LAK with a full core hole on r2SCAN geometries predicts that an O atom (neighbours Zn at 2.01 Å (which has 4 O), Zn at 2.01 Å (4 O), In at 2.15 Å (6 O), In at 2.24 Å (6 O); 2.38 Å from the defect) at an O vacancy (charge +2; the missing O was bonded to 2 In and 1 Zn; nearest metals In at 2.0 Å, In at 2.1 Å, Zn at 2.3 Å, Ga at 3.1 Å and Zn at 3.2 Å) in amorphous InGaZnO4 of low density (5.24 g/cm³) (1 eV broadening, energy scale calibrated to ZnO's measured peak) (remark: such values missed their lab check; a learned potential made the glass; includes a lasting rearrangement of the glass) has a leading-edge position of the O K-edge XAS at σ_abs = 0.25 Mb of 531.76 eV, an O K-edge absorption centroid position in the 528–548 eV window of 538.17 eV, a X-ray absorption peak energy E_p (O K edge, 1st of 2 peaks) of 533.6 eV and an O K-edge photoabsorption peak location (no. 2 of 2) of 537.4 eV.